Calculated properties

Calculations on Mn on the Mg site (next to 5 Au, 3 In and 6 Mg) in InAu3Mg4 (space group R-3m, no. 166) (25% Mn) with HISS yield a DOS within ~0.4 eV of EF of 0.256 states/eV per atom, a degree of spin polarisation around EF of -9.24 %, a net spin magnetization integrated over the cell of 4.365 μ_B and a largest on-site spin moment of 4.547 μ_B.

Calculations on In4Cu2Au (space group P-1, no. 2) with r²SCAN+D3(BJ)-ATM yield a DOS within ~0.4 eV of EF of 0.339 states/eV per atom.